First-principles data

1. zinc-blende gallium monoarsenide (space group F4̄3m), defect pair of the H interstitial and substitutional Cu on the Ga site, charge -1, atom: As with 1 Cu at 2.32 Å and 3 Ga at 2.42 Å, 2.3 Å from the defect: PBEsol ΔSCF on r²SCAN geometries (remark: such values missed their lab check; one k-point can split like atoms by about 0.3 eV) core-level As 3d binding-energy shift (relative to the perfect crystal) -0.60 eV
2. Al₂O₃/As-terminated In₀.₅Ga₀.₅As(001), As atom (bonded to 1 Ga at 2.48 Å, 1 As at 2.48 Å and 1 In at 2.63 Å; 1.4 Å from the defect's centre; 1.0 Å into the In0.5Ga0.5As from the interface) at an As dangling bond (backed by one As, one Ga and one In) with added F (charge -2; at the interface) in a stack: PBEsol ΔSCF on HSE06 geometries (remark: atoms' shifts narrowly missed their lab check; one small model of the interface; the alloy is an ordered stand-in; the passivant doesn't stay bonded at the defect; the defect has rebonded away from its first site) core-level As 3d binding-energy shift (relative to the mean line inside the In0.5Ga0.5As without the defect) -0.43 eV, initial-state part of the As 3d shift (relative to the mean line inside the In0.5Ga0.5As without the defect) -0.41 eV, final-state (screening) part of the As 3d shift (relative to the mean line inside the In0.5Ga0.5As without the defect) -0.02 eV
3. Al2O3 on As-terminated GaAs(001), As atom (bonded to 1 Al at 2.38 Å, 1 As at 2.48 Å and 2 Ga at 2.48 to 2.53 Å; 2.5 Å from the defect's centre; 1.4 Å into the GaAs from the interface) at an As dangling bond (backed by two Ga and one As) (charge -1; 1.2 Å into the GaAs from the interface) in a stack: r²SCAN ΔSCF on HSE06 geometries (remark: atoms' shifts narrowly missed their lab check; one small model of the interface) core-level As 3d binding-energy shift (relative to the mean line inside the GaAs without the defect) -0.05 eV
4. CuAu-type InGaAs₂, defect pair of a missing Ga atom and substitutional Sn on the In site, In and Ga in alternate (001) planes (the real alloy is mostly random), charge -2, atom: As with 1 Ga at 2.42 Å and 2 In at 2.60 Å, 2.2 Å from the defect: HSE06 ΔSCF on r²SCAN geometries (remark: such values missed their lab check; one k-point can split like atoms by about 0.3 eV) core-level As 3d binding-energy shift (relative to the perfect crystal) -1.04 eV